Calculated properties

| Crystal | Symmetry | Case | Theory | Remark | Result |
|---|---|---|---|---|---|
| V_O+NH near the interface of amorphous SiO2 on amorphous InGaZnO4 | - | distance from interface 2 into the amorphous InGaZnO4: 0.7 Å | HISS | one site in one model; a lower structure may be missing; not checked against measurements | passivation energy relative to N2 and H2 molecular reservoirs (negative = exothermic), EF at midgap of amorphous InGaZnO4 1.02 eV; passivation reaction energy ΔE (reactant NH3, product H2, negative if exothermic), EF at amorphous InGaZnO4 midgap 2.25 eV |
| monoclinic BiSbTe3 | P2/m, #10 | Re_Bi center, ordered alloy, elemental reference states for all atomic chemical potentials | HSE06 | an unsure finite-size correction; a hybrid suits this metal reservoir poorly; not checked against measurements | defect formation energy at mid-gap 1.76 eV; stable charge state q at midgap EF 1 e; charge-state +1 formation energy (EF at the VB maximum) 1.44 eV; charge-state 0 formation energy (EF at the VB maximum) 1.89 eV |
| H3O⁺-assisted acid hydrolysis of the Ge-Ge σ bond in GeH(GeH3)2-GeH3 in water (cluster model of germanium) | - | explicit solvation by 3 further H2O, 1 mol dm⁻³ etchant, direct mechanism involving no adduct, as an alternative to the lowest route found | ωB97M-V/SMD//B3LYP-D4 | this method missed its lab check; ωB97M-V's barriers for Ge and SiGe are far above those from measured etch rates | effective activation Gibbs energy at 25 °C (maximum rise above the lowest preceding minimum, reactants included) 196.0 kJ mol⁻¹ |
| amorphous GaZnO_x (Ga/Zn = 5/1) | - | Ga atom (with a share of the trapped electrons; neighbours O at 1.87, 1.87 and 1.91 Å; nearest metal Ga at 2.41 Å; 1.45 Å from the defect) at an O vacancy (charge 0; the missing O was bonded to 2 Ga and 1 Zn; nearest metals Ga at 1.4 Å, Ga at 1.6 Å, Zn at 2.3 Å, Ga at 2.8 Å and Ga at 3.2 Å) | LAK on r2SCAN geometries | such values missed their lab check; a learned potential made the glass; the sign means little, as η is near 1 | ⁷¹Ga quadrupole coupling C_Q (eQV_zz/h) 15.6 MHz; asymmetry parameter η of the electric field gradient tensor 1 |
| cubic NiAl | Pm-3m, #221 | [100] compression with full transverse and shear relaxation | PBEsol | past the first instability in r2SCAN | compressive load per unit instantaneous area at 10% axial shortening 19.6 GPa |
| alpha-GaN | - | (Mn_Ga–Cd_Ga) defect complex, charge +1, spin 1, about Cs symmetry, nucleus: Mn with 4 N at 1.74 to 1.83 Å, part of the defect and with the most spin | HSE06 | transition-metal guests' couplings missed their lab check; the orbital term is left out, and may be large | isotropic hyperfine constant a of ⁵⁵Mn -71.6 MHz; uniaxial hyperfine parameter b of manganese-55 (defined by A∥ = a + 2b) -15.1 MHz |
| elementary step SiCl2OCH(CH3)2* → SiClOCH(CH3)2* + Cl* at the Si/Ti-terminated (0001) surface of Ti5Si3 | - | - | optB88-vdW//rev-vdW-DF2 | the same calculation in rev-vdW-DF2 missed its lab check; the program warned about an electronic state; further bonds break past the saddle | Ea from the adsorbed reactant 0.87 eV |
| Mo | Im-3m | Cl-F pair (Cl on Mo's site and F off-centre on a vacant Mo site), 108-site supercell | r²SCAN | this method missed its lab check on indium's pairs in Cu and Ag; may include binding to the vacancy beside F; the two sharing one site, which wasn't tried, may be lower; the interaction reaches far, so further shells and periodic images may matter | E_bind for the most energetically favourable geometry found (positive if bound) 1.824 eV |
| free-standing Hf0.5Zr0.5O2 slab (parent phase: monoclinic P21/c, orientation: (-111), cation layers: 6) | - | Hf and Zr in alternate planes, bare, doped with 1 La for Hf and 1 F for O per 44 Å² cell, dopants in the second cation layer | PBEsol on r2SCAN+rVV10 geometries | the same calculation in r2SCAN+rVV10 missed its lab check | seg. energy w.r.t. mid-film (negative means favorable) -0.044 eV per La |
| amorphous InGaZnO4 quenched at 270 K/ps | - | In atom (bonded to 6 O; 3.58 Å from the defect) at an O vacancy with one H 3.0 Å away (charge -1; as H on metal; the missing O was bonded to 1 In, 1 Ga and 1 Zn; the metals nearest to the vacant site are Zn at 1.6 Å, In at 2.0 Å, Ga at 2.5 Å, Zn at 3.1 Å and Zn at 3.5 Å) | r²SCAN | not checked against measurements; a learned potential made the glass; it may ionize in a larger cell; metals trap two of the electrons, and in HSE06 such forms are almost never as stable as charge +1; includes a lasting rearrangement of the glass; without the cell's charged background, about 0.2 eV higher per unit of positive charge; with the core hole its sign may differ | initial-state In 1s binding energy relative to the average for indium in the defect-free film 0.35 eV; initial-state In 1s core-level binding energy shift relative to the same atom in the defect-free structure 0.32 eV |
| orthorhombic IrSi | Pnma, #62 | vacancy-mediated migration of Au, Si-substitutional, in a pair with V_Si, axes chosen so that c > a > b | RPBE on r2SCAN geometries | the same calculation in r2SCAN missed its lab check | extrinsic diffusion activation energy (fixed vacancy concentration) 0.42 eV |
| monoclinic ZrO2 | - | (Nb_Zr–Ga_Zr) defect complex, charge 0, atom: Ga with 6 O at 1.92 to 2.21 Å, part of the defect | r2SCAN ΔSCF | such values missed their lab check, which had only other elements | Ga 2p binding energy minus that of gallium substituting for zirconium in charge state -1 0.13 eV; initial-state term of ΔEB(Ga 2p) (reference: Ga on the Zr site, defect charge -1) 0.13 eV; Ga 2p XPS shift due to final-state effects (referenced to gallium substituting for zirconium in the -1 charge state) 0.00 eV |
| OH-terminated α-cristobalite SiO2(101) with 4.9 single Si-OH groups per nm² | - | band of the O-H stretch of weakly hydrogen-bonded OH bonded to Si (the higher in wavenumber of 2 such; 2 modes per cell) at the reacting site before the step O-SiMe3* + ZrCl4 → O-ZrCl3* + SiMe3Cl (earlier: SiMe3(NMe2) binds at O-H and loses NMe2 as HNMe2), supercell cross-section 1.6 nm² | rev-vdW-DF2 | - | d_avg of the bonds involved in the stretching mode 0.977 Å |
| cubic GaP | - | Cr_Ga center, charge 0, spin 3/2, about C3v symmetry, nucleus: P with 3 Ga at 2.35 to 2.38 Å and 1 Cr at 2.36 Å, 2.36 Å from the atom with the most spin, mean of 3 alike | HSE06 | the isotropic part lacks core polarization | ³¹P principal hyperfine coupling constant (smallest in magnitude) -49.3 MHz; ³¹P hyperfine parameter Ayy (principal value of intermediate magnitude) -52.5 MHz; ³¹P A-tensor principal component of greatest magnitude -92.8 MHz |
| Ti on Si's site with added H near the interface of Si4O5N2 on Si(001) | - | 3.1 Å into the Si from interface 1 | HISS | one site in one model; not checked against measurements | binding energy with respect to atomic H (positive = exothermic binding), q = 0 → 0 2.38 eV; binding energy with respect to atomic H (positive = exothermic binding), q = -1 → -1 1.93 eV; binding energy referenced to a single H atom in vacuum (p-type limit with EF at the Si VBM, positive for exothermic binding) 2.38 eV; H binding energy with respect to the isolated atom, Fermi energy at the centre of the Si band gap (positive if binding is favourable) 2.38 eV; hydrogen binding energy referenced to the free atom for a Fermi level at the silicon conduction band edge (positive when bound) 1.93 eV |
| monoclinic WO3 | P21/c, #14 | Pt_i center | r²SCAN | - | net atomic charge of Pt from Bader analysis, defect charge state +6 1.87 e; net atomic charge of Pt from Bader analysis, defect charge state +5 1.76 e; net atomic charge of Pt from Bader analysis, defect charge state +4 1.62 e; net atomic charge of Pt from Bader analysis, defect charge state +2 0.92 e |
| amorphous InGaO_x (In/Ga = 1/5) | - | O atom (neighbours Ga at 1.82 Å (which has 5 O), Ga at 1.85 Å (5 O)), pristine, quenched model 5, 1 eV broadening, energies calibrated against the measured ZnO peak | r2SCAN with a full core hole | such values missed their lab check; a learned potential made the glass | O K-edge XANES onset energy at σ = 0.25 Mb 532.03 eV; centroid energy of the O K-edge absorption spectrum between 528 and 548 eV 538.75 eV; energy of the 1st of 3 peaks in the oxygen K-edge X-ray absorption spectrum 534.3 eV; O K-edge NEXAFS peak energy (2nd peak out of 3) 539.0 eV; hν at O K-edge XAS peak 3 of 3 545.2 eV |
| a bilayer of SnSSe (S-Sn-Se from the bottom) on ZrSe2 with its upper layer shifted 7/12 of the cell's long diagonal from AbC CbA stacking | - | sites lettered from the bottom, anions in capitals, strained to a common lattice, AbC AcB is at 1/3 | r2SCAN+rVV10 | not checked against measurements | ΔE vs. AbC AcB stacking 17.00 meV per unit cell; d_int (distance between the layers' facing atomic planes) 3.167 Å; potential step ΔV (upper minus lower vacuum) 240.2 mV |
| Sn at the coincidence interface of Ru(0001) with Ti(0001) | - | one solute atom per 1.01 nm², matched at 16:13 surface cells, rotated by 13.9°, Ti strained by 2.2% and 2.2% | PBEsol | the same calculation in r2SCAN missed its lab check; an idealized interface, with no sites tried inside the Ti; the conductor would break within itself first | Rice-Wang embrittlement energy per solute atom, signed negative for embrittlers and positive for cohesion enhancers, solute ending up on the Ru fracture surface -1.87 eV |
| unpassivated (001) face of β-Mo2N | - | ordered monolayer of the amine C4H11N (R-NH2 → RNH2*, R = butyl), molecular coverage 3.69 nm⁻², 2 per periodic cell | rev-vdW-DF2 | this kind of calculation missed its lab check; r2SCAN+rVV10's magnetism here may be an artefact; such tilts were far too large | average angle between the molecular tails and the surface normal 41.5 deg |
| loss of one H atom from adsorbed CH3CH2I to the Rh(111) surface, leaving CH2CH2I* and H*, at an iodine precoverage of 5.0 atoms per nm² | - | cell cross-section 1.01 nm^2 | harmonic transition-state theory on RPBE//rev-vdW-DF2 | - | log10(sr) at 300 °C, with sr the reactive sticking coefficient without blocking by the layer -23.4 |
| a-Ga2O3 | - | Ga atom (bonded to 4 O; 3.77 Å from the defect) at interstitial H (charge -1; as a hydroxyl; nearest metals Ga at 2.4 Å, Ga at 2.4 Å, Ga at 2.5 Å, Ga at 3.0 Å and Ga at 3.2 Å) | r²SCAN | not checked against measurements; a learned potential made the glass; metals trap two of the electrons; without the cell's charged background, about 0.2 eV higher per unit of positive charge; with the core hole its sign may differ | initial-state Ga 1s binding energy relative to the average for gallium in the defect-free film -0.07 eV; initial-state Ga 1s core-level binding energy shift relative to the same atom in the defect-free structure -0.06 eV |
| bilayer of GaSe-type GaInS2 (S-Ga-In-S from the bottom) on GaSe-type GaInS2 (S-In-Ga-S from the bottom) in AbbA BaaB stacking | - | site letters run upward through the stack, cations lowercase and anions uppercase | r2SCAN+rVV10 | not checked against measurements | E_VBM − E_vac (top-side vacuum, k at 0.14 of Γ→K) -6.555 eV; layer-resolved VBM weight (layer 1, numbered bottom to top) 50 %; layer-resolved VBM weight (layer 2, numbered bottom to top) 50 %; E_CBM(Γ) − E_vac (top side) -4.516 eV; fraction of the CBM state localized on layer 1 from the bottom 50 %; fraction of the CBM state localized on layer 2 from the bottom 50 % |
| wurtzite AlN | P63mc, #186 | (N_i–S_N) defect complex, lowest-energy structure taken separately for each charge | HSE06 | the pair may not be bound; it may have changed its form; not checked against measurements | Fermi level above EV at which the stable charge state changes between +1 and 0, with -2% biaxial strain in the (001) plane 1.706 eV |